WMoS₄ (P6̄m2, no. 187), +4.5% biaxial strain in the (0001) plane, other dimensions held by GFN1-xTB (tight binding) (remark: doubtful: it relaxed to a cell whose proportions differ from the given one's by over 8%) -> energy relative to the unstrained structure 44.14 meV per atom, half-trace of the in-plane stress tensor (compression negative) 8.333 GPa
YSc₅WO₁₂ (P1, no. 1), +2% biaxial strain in the (001) plane, other dimensions held by PET-OMAD-S (machine-learned potential) -> energy relative to the unstrained structure 10.72 meV per atom, half-trace of the in-plane stress tensor (compression negative) 7.059 GPa
Pd4AuSn (C2/m), +0.75% uniaxial strain along [001] by SevenNet-0 (machine-learned potential) -> energy relative to the unstrained structure 0.128 meV per atom, uniaxial stress σ (positive in tension) 0.286 GPa
ScCo2Sn (Fm-3m), -1.5% biaxial strain in the (001) plane by HSE06 hybrid DFT (remark: doubtful) -> energy relative to the unstrained structure 4.141 meV per atom, half-trace of the in-plane stress tensor (compression negative) -2.681 GPa